Computed values

At the PBEsol level, cubic strontium titanate in Pm-3m (uniaxial [110] strain of -0.8%) shows a strain energy per atom of 0.711 meV/atom and a uniaxial stress (tension positive) of -2.335 GPa.